Computed values

- WBaF7 in P2_1/c: r2SCAN+U hydrostatic pressure coefficient of the energy gap -12.7 meV/GPa, theoretical band gap volume deformation potential 0.31 eV, theoretical direct band gap deformation potential ∂E_g,dir/∂ln V 0.34 eV, d(log moment)/d(log volume) 0.03, bulk modulus (K) 24.1 GPa
- La2InN3 in C2/c: DFT-r2SCAN hydrostatic pressure coefficient of the energy gap 10.9 meV/GPa, theoretical band gap volume deformation potential -1.00 eV, theoretical direct band gap deformation potential ∂E_g,dir/∂ln V -1.00 eV, bulk modulus (K) 91.7 GPa
- NbCa3N3 in Cmcm: DFT-r2SCAN hydrostatic pressure coefficient of the energy gap -17.9 meV/GPa, theoretical band gap volume deformation potential 1.52 eV, theoretical direct band gap deformation potential ∂E_g,dir/∂ln V -0.05 eV, bulk modulus (K) 84.7 GPa
- Pb3(AsO4)2 in R-3m: DFT-r2SCAN hydrostatic pressure coefficient of the energy gap 35.5 meV/GPa, theoretical band gap volume deformation potential -2.78 eV, theoretical direct band gap deformation potential ∂E_g,dir/∂ln V -2.83 eV, bulk modulus (K) 78.2 GPa
- AuYSrSe3 in P2_1/m: r2SCAN+rVV10 hydrostatic pressure coefficient of the energy gap -37.0 meV/GPa, theoretical band gap volume deformation potential 1.86 eV, theoretical direct band gap deformation potential ∂E_g,dir/∂ln V 1.86 eV, bulk modulus (K) 50.2 GPa
- HfGaSbO6 in P4_2nm: DFT-r2SCAN hydrostatic pressure coefficient of the energy gap 47.4 meV/GPa, theoretical band gap volume deformation potential -10.1 eV, theoretical direct band gap deformation potential ∂E_g,dir/∂ln V -10.1 eV, bulk modulus (K) 213 GPa
- Zr3O3N2 in Cmc21: DFT-r2SCAN hydrostatic pressure coefficient of the energy gap 7.1 meV/GPa, theoretical band gap volume deformation potential -1.31 eV, theoretical direct band gap deformation potential ∂E_g,dir/∂ln V -0.86 eV, bulk modulus (K) 183 GPa
- Ba12P5N2 in C2/m: r2SCAN+rVV10 hydrostatic pressure coefficient of the energy gap -11.6 meV/GPa, theoretical band gap volume deformation potential 0.36 eV, theoretical direct band gap deformation potential ∂E_g,dir/∂ln V 0.90 eV, d(log moment)/d(log volume) 0.09, bulk modulus (K) 31.2 GPa
- BaC2 in C2/c: DFT-r2SCAN hydrostatic pressure coefficient of the energy gap -115 meV/GPa, theoretical band gap volume deformation potential 4.56 eV, theoretical direct band gap deformation potential ∂E_g,dir/∂ln V 4.11 eV, bulk modulus (K) 39.8 GPa
- Tl2BeBr4 in P21/m: r2SCAN+rVV10 hydrostatic pressure coefficient of the energy gap -114 meV/GPa, theoretical band gap volume deformation potential 2.09 eV, theoretical direct band gap deformation potential ∂E_g,dir/∂ln V 1.96 eV, bulk modulus (K) 18.2 GPa
- C6H20Br2N2O2 in P-1: r2SCAN+rVV10 hydrostatic pressure coefficient of the energy gap 185 meV/GPa, theoretical band gap volume deformation potential -2.99 eV, theoretical direct band gap deformation potential ∂E_g,dir/∂ln V -2.93 eV, bulk modulus (K) 16.2 GPa
- NbRhBaO6 in C2: DFT-r2SCAN hydrostatic pressure coefficient of the energy gap -5.9 meV/GPa, theoretical band gap volume deformation potential 0.42 eV, theoretical direct band gap deformation potential ∂E_g,dir/∂ln V 0.17 eV, d(log moment)/d(log volume) 0.10, bulk modulus (K) 71.5 GPa
- C12H12CoN4O4 in C2/c: r2SCAN+rVV10 hydrostatic pressure coefficient of the energy gap -27.9 meV/GPa, theoretical band gap volume deformation potential 0.41 eV, theoretical direct band gap deformation potential ∂E_g,dir/∂ln V 0.44 eV, d(log moment)/d(log volume) -0.03, bulk modulus (K) 14.8 GPa
- Cd(H2PO3)2·H2O in P-1: r2SCAN+rVV10 hydrostatic pressure coefficient of the energy gap 44.4 meV/GPa, theoretical band gap volume deformation potential -1.47 eV, theoretical direct band gap deformation potential ∂E_g,dir/∂ln V -1.09 eV, bulk modulus (K) 33.0 GPa
- Zn4Se3S in P-43m: DFT-r2SCAN hydrostatic pressure coefficient of the energy gap 61.6 meV/GPa, theoretical band gap volume deformation potential -4.20 eV, theoretical direct band gap deformation potential ∂E_g,dir/∂ln V -4.20 eV, bulk modulus (K) 68.1 GPa
- Tm3PrS6 in P2_1/m: DFT-r2SCAN (remark: 4f levels left out) hydrostatic pressure coefficient of the energy gap -35.9 meV/GPa, theoretical band gap volume deformation potential 2.88 eV, theoretical direct band gap deformation potential ∂E_g,dir/∂ln V 2.88 eV, bulk modulus (K) 80.1 GPa